Calculated properties

r²SCAN+U predicts that the (001) W(PO4)F surface [C2/c] (O termination above O and W, from the bulk band edges) has a CBM depth below vacuum of 5.92 eV.
r2SCAN gives the (100) surface of Ca3Ga2Ge4O14 [C2] (ending in O over Ca, from the bulk band edges) a CBM depth below vacuum of 3.79 eV.
HSE06 gives the (011) Sb4Se3S3 surface [Pmc21] (S termination above Se, from the bulk band edges) a CBM depth below vacuum of 4.60 eV.
r2SCAN predicts that the (001) facet of Cs3(HSeO4)(SeO4) [P21/m] (O termination above Cs, from the bulk band edges) has a CBM depth below vacuum of 1.74 eV.
r2SCAN predicts that the (111) Ca2HfO4 surface [Pbam] (2 O termination above CaO, from the bulk band edges) has a CBM depth below vacuum of 0.88 eV.
HSE06 predicts that the (001) facet of In2O(PO4) [P-1] (O termination above In, from the bulk band edges) has a CBM depth below vacuum of 3.51 eV.
HSE06 gives the (001) baddeleyite-type titanium dioxide surface (O termination above O and Ti, from the bulk band edges) a CBM depth below vacuum of 4.74 eV. As measured, TiO2 (phase not stated) has an electron affinity of 4.1 eV (from conduction band minimum versus vacuum).
r²SCAN+rVV10 predicts that the (001) surface of LaAsTe [Pnma] (ending in LaTe over As, from the bulk band edges) has a CBM depth below vacuum of 3.86 eV.
HSE06 gives the (110) PZT 50/50 surface [P4mm] (half a plane of Pb2O2 termination above ZrTiO4, from the bulk band edges) a CBM depth below vacuum of 2.74 eV.
HSE06 predicts that the (102) α-tungsten trioxide surface [P4/ncc] (O termination above O and W, from the bulk band edges) has a CBM depth below vacuum of 7.54 eV. Experimentally, WO3 (P21/c) has an electron affinity of 6.4 eV.
HSE06 gives the (010) surface of V2SiO4 [Pnma] (ending in half a plane of V over O, from the bulk band edges) a CBM depth below vacuum of 1.18 eV.
r²SCAN+rVV10 predicts that the (010) BiTe2 surface [C2/m] (BiTe2 termination above BiTe2, from the bulk band edges) has a CBM depth below vacuum of 4.42 eV.
HSE06 gives the (011) Ag2MgInF7 weberite surface (half a plane of F termination above F, from the bulk band edges) a CBM depth below vacuum of 5.33 eV.
r²SCAN+U predicts that the (10-1) TiVO4 surface [P21/c] (2 O termination above TiV, from the bulk band edges) has a CBM depth below vacuum of 6.06 eV.
HSE06 gives the (01-15) delafossite SmCuO2 surface (half a plane of Cu termination above SmO2, from the bulk band edges) (remark: 4f levels left out) a CBM depth below vacuum of 1.34 eV.
r2SCAN gives the (111) strontium peroxide surface [C2/c] (O termination above Sr, O and O, from the bulk band edges) a CBM depth below vacuum of 0.41 eV.
HSE06 gives the (20-1) Ca2CrVO7 surface [Cm] (2 O termination above O, from the bulk band edges) a CBM depth below vacuum of 4.60 eV.
HSE06 predicts that the (120) C14H16N2O8Zn surface [P-1] (HO termination above H, from the bulk band edges) has a CBM depth below vacuum of 3.74 eV.
r²SCAN+rVV10 gives the (001) Rb2AgVS4 surface [Fddd] (Rb termination above 2 S, from the bulk band edges) a CBM depth below vacuum of 3.07 eV.
HSE06 predicts that the (100) HgZnTe2 surface [P-4m2] (ZnTe termination above HgTe, from the bulk band edges) has a CBM depth below vacuum of 4.33 eV.
HSE06 predicts that the (001) CaLaFe2O6 surface [Pmn21] (2 O termination above O, from the bulk band edges) has a CBM depth below vacuum of 5.19 eV.
HSE06 gives the (010) Ba8Al10O5(BO3)12 surface [P-1] (half a plane of Ba2O2 termination above half a plane of Ba2O2 and B, from the bulk band edges) a CBM depth below vacuum of -0.64 eV.
HSE06 predicts that the (10-10) Ge3(PO4)F3 surface [R3] (half a plane of F termination above Ge (out of GeF), GeO (out of Ge2O) and O, from the bulk band edges) has a CBM depth below vacuum of 2.19 eV.
HSE06 gives the (310) pentafluorophenylsilver surface [Cmcm] (F (out of C2F2) termination above F (out of C2F2), C, CF (out of C2F), F, C (out of C2F), F, C2F (out of C2F2), C, 2 Ag, C, C2F (out of C2F2) and C, from the bulk band edges) a CBM depth below vacuum of 3.18 eV.
HSE06 gives the (100) Rb2ZnH4 surface [Pnma] (Rb termination above H, from the bulk band edges) a CBM depth below vacuum of -0.28 eV.
r2SCAN gives the (131) surface of Mg5CrS6 [C2/m] (ending in Mg5CrS6 over Mg5CrS6, from the bulk band edges) a CBM depth below vacuum of 3.15 eV.
r²SCAN+U predicts that the (110) surface of Rb2NaCoF6 [Immm] (ending in F over 2 Rb, from the bulk band edges) has a CBM depth below vacuum of 4.02 eV.
r²SCAN+U predicts that the (101) Ca2FeO3Cl surface [P4/nmm] (O termination above Fe, from the bulk band edges) has a CBM depth below vacuum of 2.66 eV.
r2SCAN predicts that the (210) Sr6ZrO8 surface [Fm-3m] (O termination above Sr2ZrO2, from the bulk band edges) has a CBM depth below vacuum of 0.56 eV.
r²SCAN+rVV10 predicts that the (100) Ba5Bi3O surface [I4/mcm] (2 Ba termination above Bi, from the bulk band edges) has a CBM depth below vacuum of 1.69 eV.
HSE06 gives the (01-12) 12R-Cs2NaAlF6 surface (Cs termination above F, from the bulk band edges) a CBM depth below vacuum of -1.27 eV.
r²SCAN+U predicts that the (101) calcium-ferrite-type CaCr2O4 surface (O termination above O and Cr, from the bulk band edges) has a CBM depth below vacuum of 2.72 eV.